HSE06 hybrid DFT gives cubic Ba2PbUO6 (No. 225) a calculated direct gap E_g,dir of 2.723 eV and a harmonic mean of the directional hole effective masses of 1.541 m_0.